First-principles data

| Crystal | Space group | Theory | Result |
|---|---|---|---|
| SrLaON | Pmma | r²SCAN | number of 2p electrons per nitrogen atom in filled states 4.2; normalized first moment of the occupied N 2p projected density of states about the VBM -1.05 eV |
| Th(SO4)(TeO3) | P21/c | r2SCAN+rVV10 | number of 6d electrons per thorium atom in filled states 1.3; normalized first moment of the occupied Th 6d projected density of states about the VBM -3.43 eV; number of 5f electrons per thorium atom in filled states 0.6; normalized first moment of the occupied Th 5f projected density of states about the VBM -2.01 eV; number of 5s electrons per tellurium atom in filled states 1.4; normalized first moment of the occupied Te 5s projected density of states about the VBM -7.47 eV |
| KMn5Cl12 | P21/m | r2SCAN+U+rVV10 | number of 3p electrons per potassium atom in filled states 6.0; K 3p-band center vs. E_F (occupied states) -11.94 eV; number of 3d electrons per manganese atom in filled states 5.2; Mn 3d-band center vs. E_F (occupied states) -3.37 eV; number of 3p electrons per chlorine atom in filled states 5.6; Cl 3p-band center vs. E_F (occupied states) -2.73 eV |
| Cu2CoF6 | C2/m | r2SCAN+U | number of 3d electrons per copper atom in filled states 9.1; normalized first moment of the occupied Cu 3d projected density of states about the VBM -3.08 eV; number of 3d electrons per cobalt atom in filled states 7.1; normalized first moment of the occupied Co 3d projected density of states about the VBM -2.15 eV; number of 2p electrons per fluorine atom in filled states 5.7; normalized first moment of the occupied F 2p projected density of states about the VBM -3.48 eV |
| double perovskite Sr2LuIrO6 | - | r²SCAN | number of 5d electrons per lutetium atom in filled states 1.4; Lu 5d-band center vs. E_F (occupied states) -4.13 eV; number of 4f electrons per lutetium atom in filled states 14; Lu 4f-band center vs. E_F (occupied states) -3.01 eV; number of 5d electrons per iridium atom in filled states 6.3; Ir 5d-band center vs. E_F (occupied states) -4.70 eV |
| Ti2FeSb | P21/m | r²SCAN | number of 3d electrons per titanium atom in filled states 3.0; Ti 3d-band center vs. E_F (occupied states) -1.73 eV; number of 3d electrons per iron atom in filled states 6.8; Fe 3d-band center vs. E_F (occupied states) -2.39 eV; number of 5s electrons per antimony atom in filled states 1.5; Sb 5s-band center vs. E_F (occupied states) -10.75 eV |
| Pb(N3)Br | Pnma | r²SCAN | number of 4p electrons per bromine atom in filled states 5.4; normalized first moment of the occupied Br 4p projected density of states about the VBM -1.78 eV |
| C6H16Br2GeP2 | C2/c | r2SCAN+rVV10 | number of 4s electrons per germanium atom in filled states 1.8; normalized first moment of the occupied Ge 4s projected density of states about the VBM -5.84 eV; number of 4p electrons per germanium atom in filled states 2.2; number of 2p electrons per carbon atom in filled states 3.5; number of 3p electrons per phosphorus atom in filled states 2.8; number of 1s electrons per hydrogen atom in filled states 0.6 |
| Ca3CuSi3 | C2/m | r²SCAN | number of 3d electrons per copper atom in filled states 9.8; Cu 3d-band center vs. E_F (occupied states) -3.11 eV; number of 3p electrons per silicon atom in filled states 3.7; Si 3p-band center vs. E_F (occupied states) -2.34 eV |
| Y3Cu2In3 | P-62m | r²SCAN | number of 5p electrons per indium atom in filled states 2.3; In 5p-band center vs. E_F (occupied states) -2.27 eV |
| NdNi2Si2 | I4/mmm | r²SCAN | number of 5d electrons per neodymium atom in filled states 2.4; Nd 5d-band center vs. E_F (occupied states) -2.76 eV; number of 3d electrons per nickel atom in filled states 8.9; Ni 3d-band center vs. E_F (occupied states) -2.21 eV; number of 3p electrons per silicon atom in filled states 3.0; Si 3p-band center vs. E_F (occupied states) -3.36 eV |
| La4PtAsTe2 | P2/m | r2SCAN+rVV10 | number of 5d electrons per lanthanum atom in filled states 2.1; number of 4f electrons per lanthanum atom in filled states 0.2; La 4f-band center vs. E_F (occupied states) -2.40 eV; number of 5d electrons per platinum atom in filled states 8.9; Pt 5d-band center vs. E_F (occupied states) -3.54 eV; number of 4s electrons per arsenic atom in filled states 1.5 |
| Na2FeIO6 | P21/c | r²SCAN | number of 3d electrons per iron atom in filled states 5.7; normalized first moment of the occupied Fe 3d projected density of states about the VBM -4.08 eV; number of 5p electrons per iodine atom in filled states 1.4; normalized first moment of the occupied I 5p projected density of states about the VBM -6.73 eV; number of 2p electrons per oxygen atom in filled states 5.1; normalized first moment of the occupied O 2p projected density of states about the VBM -2.58 eV |
| Zr2ON2 | Pnma | r²SCAN | number of 4d electrons per zirconium atom in filled states 2.0; normalized first moment of the occupied Zr 4d projected density of states about the VBM -3.59 eV; number of 2p electrons per oxygen atom in filled states 4.9; normalized first moment of the occupied O 2p projected density of states about the VBM -3.86 eV; number of 2p electrons per nitrogen atom in filled states 4.1; normalized first moment of the occupied N 2p projected density of states about the VBM -2.74 eV |
| CsK2MgBr5 | Immm | r2SCAN+rVV10 | number of 5p electrons per cesium atom in filled states 6.0; normalized first moment of the occupied Cs 5p projected density of states about the VBM -6.64 eV; number of 3p electrons per potassium atom in filled states 6.0; normalized first moment of the occupied K 3p projected density of states about the VBM -11.99 eV; number of 4p electrons per bromine atom in filled states 5.8; normalized first moment of the occupied Br 4p projected density of states about the VBM -1.12 eV |
| LaMgIn | Imma | r²SCAN | number of 5p electrons per indium atom in filled states 2.6; In 5p-band center vs. E_F (occupied states) -2.03 eV |
| TbPtP | P-6m2 | r²SCAN | number of 5d electrons per terbium atom in filled states 2.1; Tb 5d-band center vs. E_F (occupied states) -3.18 eV; number of 5d electrons per platinum atom in filled states 8.9; Pt 5d-band center vs. E_F (occupied states) -4.01 eV; number of 3p electrons per phosphorus atom in filled states 3.8; P 3p-band center vs. E_F (occupied states) -4.10 eV |
| La5NiSn2 | Pbam | r²SCAN | number of 5d electrons per lanthanum atom in filled states 2.2; La 5d-band center vs. E_F (occupied states) -1.41 eV; number of 4f electrons per lanthanum atom in filled states 0.1; La 4f-band center vs. E_F (occupied states) -1.18 eV; number of 3d electrons per nickel atom in filled states 8.8; Ni 3d-band center vs. E_F (occupied states) -2.07 eV |
| BaAg2PbF8 | I-4 | r²SCAN | number of 4d electrons per silver atom in filled states 9.9; normalized first moment of the occupied Ag 4d projected density of states about the VBM -0.86 eV; number of 5p electrons per barium atom in filled states 5.9; normalized first moment of the occupied Ba 5p projected density of states about the VBM -10.45 eV; number of 6s electrons per lead atom in filled states 0.9; normalized first moment of the occupied Pb 6s projected density of states about the VBM -8.13 eV |
| Bi4Pd6O19 | I23 | r²SCAN | number of 6s electrons per bismuth atom in filled states 1.8; Bi 6s-band center vs. E_F (occupied states) -8.92 eV; number of 6p electrons per bismuth atom in filled states 1.2; Bi 6p-band center vs. E_F (occupied states) -3.59 eV; number of 4d electrons per palladium atom in filled states 7.8; Pd 4d-band center vs. E_F (occupied states) -4.14 eV |
| InSe2 | Cmcm | r²SCAN | number of 5s electrons per indium atom in filled states 1.0; In 5s-band center vs. E_F (occupied states) -5.74 eV; number of 5p electrons per indium atom in filled states 1.6; number of 4p electrons per selenium atom in filled states 4.4; Se 4p-band center vs. E_F (occupied states) -2.52 eV |
| Mg3MnTa2N6 | C2/m | r²SCAN | number of 3d electrons per manganese atom in filled states 5.3; Mn 3d-band center vs. E_F (occupied states) -2.86 eV; number of 5d electrons per tantalum atom in filled states 2.7; Ta 5d-band center vs. E_F (occupied states) -5.30 eV; number of 2p electrons per nitrogen atom in filled states 4.5; N 2p-band center vs. E_F (occupied states) -4.25 eV |
| BaIn2(P2O7)2 | C2/c | r²SCAN | number of 3p electrons per phosphorus atom in filled states 1.1; normalized first moment of the occupied P 3p projected density of states about the VBM -5.03 eV; number of 2p electrons per oxygen atom in filled states 5.0; normalized first moment of the occupied O 2p projected density of states about the VBM -2.61 eV |
| SrCaPdCu | Amm2 | r²SCAN | number of 4d electrons per palladium atom in filled states 9.7; Pd 4d-band center vs. E_F (occupied states) -2.86 eV; number of 3d electrons per copper atom in filled states 9.9; Cu 3d-band center vs. E_F (occupied states) -2.83 eV |